Computed values

Calculations on a Zn atom (with a share of the trapped electrons; neighbours O at 2.00, 2.11 and 2.12 Å; nearest metal Zn at 2.53 Å; 1.54 Å from the defect) at an O vacancy with one H 3.5 Å away (charge -1; as H on metal; the missing O was bonded to 3 In and 1 Zn; the metals nearest to the vacant site are Zn at 1.5 Å, Zn at 1.7 Å, Zn at 1.8 Å, Zn at 2.4 Å and Zn at 3.2 Å) in am-InGaZnO₄ with LAK ΔSCF on r2SCAN geometries (remark: not checked against measurements; a learned potential made the glass; metals trap two of the electrons, and in HSE06 such forms are almost never as stable as charge +1; includes a lasting rearrangement of the glass; without the cell's charged background, about 0.2 eV higher per unit of positive charge) yield a core-level Zn 2p binding-energy shift (relative to its element's mean in the defect-free film) of 0.27 eV.

With HSE06 ΔSCF on r2SCAN geometries, we obtain for a Zn atom (neighbours O at 1.90, 1.94, 1.98 and 2.11 Å; nearest metal Zn at 2.92 Å; 2.33 Å from the defect) at interstitial H (charge +1; as a hydroxyl; nearest metals Zn at 2.3 Å, Zn at 2.4 Å, Zn at 2.4 Å, Ga at 2.6 Å and Zn at 3.1 Å) in amorphous Ga-Zn oxide (Ga:Zn = 1:5) (remark: not checked against measurements; a learned potential made the glass; includes a lasting rearrangement of the glass; without the cell's charged background, about 0.2 eV higher per unit of positive charge) a core-level Zn 2p binding-energy shift (relative to its element's mean in the defect-free film) of -0.06 eV.

Calculations on a Zn atom (neighbours O at 1.95, 2.00 and 2.32 Å; H at 1.56 Å; nearest metal Zn at 2.77 Å; 1.56 Å from the defect) at an O vacancy holding one H (charge -1; as H on metal; the missing O was bonded to 1 Ga and 2 Zn; nearest metals Zn at 1.5 Å, Ga at 1.6 Å, Zn at 1.9 Å, Ga at 3.2 Å and Zn at 3.2 Å) in amorphous Ga-Zn-O with Ga:Zn = 1:2 with HSE06 ΔSCF on r2SCAN geometries (remark: not checked against measurements; a learned potential made the glass; metals trap two of the electrons, and in HSE06 such forms are almost never as stable as charge +1; without the cell's charged background, about 0.2 eV higher per unit of positive charge) yield a core-level Zn 2p binding-energy shift (relative to its element's mean in the defect-free film) of -0.17 eV.